| compound | space group | case | theory | remark | result |
|---|---|---|---|---|---|
| hydroxylated α-cristobalite SiO2(101) (single silanols, 4.9 OH/nm²) | - | C atom (in C4H12NOSi; bonded to 2 H, N and C; one of 2 alike) of the adsorbed product of the step O-SiH2(NEt2)* + N2O → O-SiH(NEt2)(OH)* + N2 (earlier: SiH2(NEt2)2 binds at O-H and loses NEt2 as HNEt2), adsorption density 0.61 nm⁻² | r²SCAN ΔSCF on r²SCAN+rVV10 geometries | not checked against measurements; the product may have lower forms | core-level C 1s binding-energy shift (relative to C bonded to 2 H, N and C in gaseous SiH2(NEt2)2) -0.21 eV; initial-state part of the C 1s shift (relative to C bonded to 2 H, N and C in gaseous SiH2(NEt2)2) 0.39 eV; final-state (screening) part of the C 1s shift (relative to C bonded to 2 H, N and C in gaseous SiH2(NEt2)2) -0.60 eV |
| bare TiSi2 (001) substrate (C54 phase) | - | C atom (bonded to H, 2 C and Co, and to Ti of the surface; C-C 1.43 Å, C-Co 2.16 Å, C-surface Ti 2.33 Å) of intact adsorbed CoCp2, adsorption density 0.64 nm⁻² | PBEsol ΔSCF on r²SCAN+rVV10 geometries | not checked against measurements; the thin slab distorts; the surface is metastable, as it has a lower form; partly dissociated, with a bond stretched by over 18% | C 1s BE shift from C with 4 bonded H neighbors in CH4 vapor (WF of the adsorbate-free surface added) -2.30 eV |
| uncovered (100) face of Si0.5Ge0.5, reconstructed into asymmetric dimers with primitive (2×2) periodicity | - | C atom (in C2H6N; bonded to 3 H and N; one of 2 alike) of reacted SiMe2(NMe2)2 (split into C4H12NSi (on Ge and Si) and C2H6N (on Si)), adsorption density 0.82 nm⁻² | PBEsol ΔSCF on r²SCAN+rVV10 geometries | not checked against measurements; one random arrangement of the alloy; other products may be lower | C 1s binding energy shift relative to C bonded to 3 H and one N in gas-phase SiMe2(NMe2)2 -0.71 eV |
| SiO2/4H-SiC(11-20) stack | - | C atom (bonded to 4 Si at 1.83 to 1.91 Å; 1.9 Å from the defect's centre; 2.3 Å into the 4H-SiC from the interface) at a Si dangling bond (backed by three C) (charge -1; 0.6 Å into the 4H-SiC from the interface) in a stack | PBEsol ΔSCF on HSE06 geometries | atoms' shifts narrowly missed their lab check; one small model of the interface | ΔBE(C 1s) vs. the interior average of defect-free 4H-SiC -1.10 eV; C 1s ΔBE (initial-state part, ref. mean BE inside 4H-SiC without the defect) -1.14 eV; final-state shift ΔE_final(C 1s) vs. the mean line inside defect-free 4H-SiC 0.04 eV |
| bare TiN(100) | - | C atom (bonded to 3 H and Si; one of 3 alike) of intact adsorbed SiMe3(NMe2), coverage 0.86 per nm² | r²SCAN ΔSCF on r²SCAN+rVV10 geometries | not checked against measurements; the hole is probably overscreened in this small cell | shift in carbon 1s binding energy, after adding the work function of the surface without adsorbate, from that of C bonded to 3 H and one Si in N,N-dimethyltrimethylsilylamine vapour -1.26 eV; final-state component of the C 1s CLS vs C bonded to 3 H and Si in Me3SiNMe2(g), with the adsorbate-free surface work function Φ added -2.14 eV |
| bare Ir(111) | - | C atom (bonded to H, 2 C and Ru, and to Ir of the surface) of intact adsorbed Ru(EtCp)2, coverage 0.98 per nm² | PBEsol ΔSCF on r²SCAN+rVV10 geometries | not checked against measurements; partly dissociated, with a bond stretched by over 18%; at best metastable, as a reacted form is lower | EB(C 1s) + Φ(adsorbate-free surface) − EB(C 1s of C bonded to H, 2 C and Ru in gaseous Ru(EtCp)2, heavy neighbors at 1.43, 1.43 and 2.18 Å) 0.79 eV |
| pristine ruthenium (0001) substrate | - | C atom (in C2H6Si; bonded to 3 H and Si, and to Ru of the surface) of the adsorbed product of the step SiMe3* → SiMe2* + Me* (earlier: SiMe3(NMe2) dissociates at its bond to NMe2), adsorption density 0.99 nm⁻² | PBEsol ΔSCF on r²SCAN+rVV10 geometries | not checked against measurements; the product may have lower forms | shift in carbon 1s binding energy, after adding the work function of the surface without adsorbate, from that of C bonded to 3 H and one Si in N,N-dimethyltrimethylsilylamine vapour -0.87 eV |
| bare amorphous InGaZnO4 | - | C atom (bonded to 3 H and N; C-N 1.48 Å) of intact adsorbed (3-dimethylaminopropyl)dimethylindium, coverage 0.86 per nm² | HSE06 ΔSCF on r²SCAN+rVV10 geometries | not checked against measurements; one small patch, and a learned potential made the glass; partly dissociated, with a bond stretched by over 18%; at best metastable, as a reacted form is lower | core-level C 1s binding-energy shift (relative to C bonded to 3 H and N in gaseous InMe2(dmp)) 0.85 eV |
| O-covered Mo(110) (0.50 ML, threefold sites, 2×1) | - | C atom (bonded to 3 H and C; 3.8 Å above the adsorbate-free surface's top heavy atom) of intact adsorbed acetylacetone (enol), adsorption density 0.89 nm⁻² | r²SCAN ΔSCF on r²SCAN+rVV10 geometries | not checked against measurements; at best metastable, as a reacted form is lower; the hole is probably overscreened in this small cell | core-level C 1s binding-energy shift (relative to C bonded to 3 H and C in gaseous Hacac, 1.49 Å from its heavy neighbour, after adding the adsorbate-free surface's work function) -0.46 eV; final-state (screening) part of the C 1s shift (relative to C bonded to 3 H and C in gaseous Hacac, 1.49 Å from its heavy neighbour, after adding the adsorbate-free surface's work function) -1.70 eV |
| diamond (carbon) | - | Mg substitutional (Mg_C), charge -2, atom: C with 3 C at 1.48 Å and 1 Mg at 1.83 Å, 1.8 Å from the defect | r²SCAN ΔSCF | such values missed their lab check | ΔEB(C 1s) relative to the perfect crystal -4.72 eV; initial-state contribution to the C 1s core-level shift relative to the perfect crystal -4.83 eV; final-state term of the C 1s CLS (referenced to the defect-free bulk) 0.11 eV |
| clean (-111) face of ZrO2 in the monoclinic phase | - | C atom (bonded to 2 H, N and C; one of 3 alike) of intact adsorbed Hf(NEtMe)4, adsorption density 0.75 nm⁻² | r²SCAN ΔSCF on r²SCAN+rVV10 geometries | not checked against measurements | XPS chemical shift of C 1s vs. C bonded to 2 H, N and C in Hf(NEtMe)4(g) -0.47 eV; initial-state part of the C 1s shift (relative to C bonded to 2 H, N and C in gaseous Hf(NEtMe)4) 0.49 eV; final-state (screening) part of the C 1s shift (relative to C bonded to 2 H, N and C in gaseous Hf(NEtMe)4) -0.96 eV |
| clean RuAl(110) | - | C atom (in C12H13Ru; bonded to H, 2 C and Ru; one of 5 alike) of reacted (benzene)(1,3-cyclohexadiene)ruthenium (split into C12H13Ru (on Al and Ru) and H (on Ru)), adsorption density 1.00 nm⁻² | r²SCAN ΔSCF on r²SCAN+rVV10 geometries | not checked against measurements; other products may be lower | core-level C 1s binding-energy shift (relative to C bonded to H, 2 C and Ru in gaseous Ru(C6H6)(chd), 1.42, 1.42 and 2.21 Å from its heavy neighbours, after adding the adsorbate-free surface's work function) -1.30 eV; initial-state part of the C 1s shift (relative to C bonded to H, 2 C and Ru in gaseous Ru(C6H6)(chd), 1.42, 1.42 and 2.21 Å from its heavy neighbours, after adding the adsorbate-free surface's work function) 1.00 eV; final-state (screening) part of the C 1s shift (relative to C bonded to H, 2 C and Ru in gaseous Ru(C6H6)(chd), 1.42, 1.42 and 2.21 Å from its heavy neighbours, after adding the adsorbate-free surface's work function) -2.30 eV |
| a-Al2O3 (7.2 OH/nm²) | - | C atom (bonded to H and 2 C) of intact adsorbed hexafluoroacetylacetone (enol), adsorption density 0.90 nm⁻² | HSE06 ΔSCF on r²SCAN+rVV10 geometries | not checked against measurements; one small patch, and a learned potential made the glass; the surface is metastable, as it has a lower form; less sure, as electrons probably drifted into a level that the hole pulls down | C 1s XPS chemical shift with respect to gaseous hfacH (C bonded to H and 2 C) -1.20 eV |
| Si(100)-(2×1) with one OH and one H coadsorbed on each dimer in a non-alternating arrangement along the row | - | C atom (bonded to 3 H and O; one of 4 alike) of intact adsorbed Hf(OMe)4, adsorption density 0.85 nm⁻² | PBEsol ΔSCF on r²SCAN+rVV10 geometries | not checked against measurements | C 1s BE shift referenced to C with 3 H and one O as bonded neighbours in Hf(OMe)4 vapour -1.17 eV |
| wurtzite aluminium nitride | P63mc, #186 | vacancy on the N sublattice paired with N-site C (V_N–C_N), charge +2, atom: C with 4 Al at 1.85 to 1.94 Å, part of the defect | HSE06 ΔSCF on r²SCAN geometries | such values missed their lab check | C 1s XPS chemical shift vs. C on the N site (q = -1) 1.97 eV |
| β-Si3N4 (0001) with surface densities of 6.0 nm⁻² for NH2 and 6.0 nm⁻² for NH | - | C atom (in C2H9N2Si; bonded to 3 H and N; one of 2 alike) of the adsorbed product of the step N-SiH(NMe2)2* + NH3 → N-SiH(NH2)(NMe2)* + HNMe2 (earlier: SiH(NMe2)3 binds at N-H and loses NMe2 as HNMe2), adsorption density 0.67 nm⁻² | r²SCAN ΔSCF on r²SCAN+rVV10 geometries | not checked against measurements; the product may have lower forms | chemical shift ΔEb of the C 1s core level relative to C with 3 H and one N as bonded neighbours in an isolated HSi(NMe2)3 molecule -1.13 eV; initial-state component of the C 1s chemical shift with respect to C with one N and 3 H neighbours in tris(dimethylamino)silane vapour -0.31 eV; final-state (screening) part of the C 1s shift (relative to C bonded to 3 H and N in gaseous SiH(NMe2)3) -0.82 eV |
| Ge(100)-(2×1) with one SH and one H coadsorbed on each dimer in a non-alternating arrangement along the row | - | C atom (in C3H9Si; bonded to 3 H and Si; one of 3 alike) of the adsorbed product of the step S-H* + SiMe3(NMe2) → S-SiMe3* + HNMe2, adsorption density 0.78 nm⁻² | HSE06 ΔSCF on r²SCAN+rVV10 geometries | not checked against measurements; the product may have lower forms | ΔEB(C 1s) relative to C bound to one Si and 3 H in gaseous (CH3)3SiN(CH3)2 -0.79 eV |
| bare W(110) | - | C atom (in C2H6N; bonded to 3 H and N; one of 2 alike) of the adsorbed product of the step Ti(NMe2)4 → Ti(NMe2)3* + NMe2*, coverage 0.88 per nm² | r²SCAN ΔSCF on r²SCAN+rVV10 geometries | not checked against measurements; the product may have lower forms | C 1s binding energy shift with respect to C bound to 3 H and one N in gas-phase TDMAT (work function of the adsorbate-free surface added) -0.63 eV; initial-state part of the C 1s shift (relative to C bonded to 3 H and N in gaseous Ti(NMe2)4, after adding the adsorbate-free surface's work function) 1.80 eV; final-state (screening) part of the C 1s shift (relative to C bonded to 3 H and N in gaseous Ti(NMe2)4, after adding the adsorbate-free surface's work function) -2.43 eV |
| surface-hydroxylated m-HfO2(-111) (2.3 OH_t and 2.3 OH_br per nm²) | - | C atom (in C3H5O2; bonded to 3 H and C) of reacted EtCOOH (split into C3H5O2 (on Hf) and H (on O)), adsorption density 0.76 nm⁻² | PBEsol ΔSCF on r²SCAN+rVV10 geometries | not checked against measurements; other products may be lower | core-level C 1s binding-energy shift (relative to C bonded to 3 H and C in gaseous EtCOOH) -0.69 eV |
| pristine copper (111) substrate | - | C atom (in C5CrO5; bonded to O and Cr) of reacted Cr(CO)6 (split into C5CrO5 (on Cu) and CO (on Cu)), adsorption density 1.14 nm⁻² | r²SCAN ΔSCF on r²SCAN+rVV10 geometries | not checked against measurements; other products may be lower; a charge-transfer final state, so the main line may lie higher | binding-energy shift ΔEb of the C 1s photoemission peak after adding the work function of the surface without adsorbates, taking C attached to O and Cr in gas-phase Cr(CO)6 as zero -2.62 eV; final-state (screening) part of the C 1s shift (relative to C bonded to O and Cr in gaseous Cr(CO)6, after adding the adsorbate-free surface's work function) -2.36 eV |
| clean GaN(10-10) | - | C atom (bonded to 2 C and N) of intact adsorbed aniline, adsorption density 1.01 nm⁻² | HSE06 ΔSCF on r²SCAN+rVV10 geometries | not checked against measurements; less sure, as electrons probably drifted into a level that the hole pulls down | ΔBE(C 1s) vs. C bonded to N and 2 C in C6H5NH2(g) 0.11 eV |
| 4H-carborundum | - | Si-site Ta (Ta_Si), 4H polytype, charge +1, on the Si site with 4 C at 1.88 to 1.89 Å, atom: C with 3 Si at 1.88 to 1.89 Å and 1 Ta at 2.02 Å, 2.0 Å from the defect | HSE06 ΔSCF on r²SCAN geometries | such values missed their lab check | C 1s core-level shift relative to the same site in the perfect crystal 0.32 eV; C 1s core-level binding energy shift relative to the average over C sites in the perfect crystal 0.29 eV |
| clean NiSi(010) (Pnma setting, b the shortest axis) | - | C atom (bonded to 3 H and Si; one of 3 alike) of intact adsorbed SiHMe3, adsorption density 0.89 nm⁻² | r²SCAN ΔSCF on r²SCAN+rVV10 geometries | not checked against measurements; the thin slab distorts; the surface is metastable, as it has a lower form; the hole is probably overscreened in this small cell | core-level C 1s binding-energy shift (relative to C bonded to 3 H and Si in gaseous SiHMe3, after adding the adsorbate-free surface's work function) -0.72 eV; final-state (screening) part of the C 1s shift (relative to C bonded to 3 H and Si in gaseous SiHMe3, after adding the adsorbate-free surface's work function) -1.59 eV |